Simulation summary

## MgCdZnSe3 (P63mc), at 6 GPa
GW (G0W0@HSE06) results
theoretical minimum direct energy gap: 2.869 eV
median photon energy of the optical transitions: 7.488 eV

## Mg3OSe2 (Immm, #71)
r²SCAN results
electron band mass: 0.22 m0

## Cu2TiS2Te (Imm2)
r2SCAN0 results
theoretical bandgap: 1.74 eV

## RbNa2Li3P2 (R-3m, #166)
PET-OMAD-S (machine-learned potential) results
cell volume per atom: 22.7 Å^3/atom

## laitakarite (Bi4Se3) (R-3m, #166), under uniaxial strain of +2.4% in the [11-20] direction
PET-MAD-S 1.6+D3(BJ) (machine-learned potential) results
strain energy Es: 1.850 meV atom⁻¹
uniaxial stress (tension positive): 0.786 GPa

## Sr3IrO6 (Fm-3m, #225)
GGA-PBEsol results
average DOS within approximately ±0.2 eV of the Fermi level: 0.469 states/eV per atom
spin polarization P close to the Fermi level: 15.89 %
maximum atom-resolved spin moment: 1.137 μB

## MgZn3Hg2S6 (P1, #1)
optB86b-vdW results
remark: doubtful: it includes the strain energy of another functional's geometry
formation energy per atom: -0.77 eV per atom

## La3RuAl (Fmmm, #69)
PET-OMat-S (machine-learned potential) results
arithmetic mean of the Voigt and Reuss shear moduli: 14.53 GPa
Hill-averaged Young's modulus: 39.73 GPa
Poisson's ratio νH in the Hill approximation: 0.367
polycrystalline P-wave velocity: 3.233 km/s
transverse elastic wave velocity in the polycrystal: 1.480 km/s
ΘD (elastic): 164.9 K